Calculated properties

## trigonal TiMo3S4Te4 (space group P3m1), uniaxial strain ∥ [11-20]: +1%
LDA results
electronic density of states near the Fermi level (within about 0.4 eV): 0.321 states/eV per atom

## monoclinic CaInLiS3 (space group C2/m)
PBEsol results
remark: doubtful: two programs disagree under PBEsol
harmonic average of the effective mass of holes over crystal directions: 0.846 m_0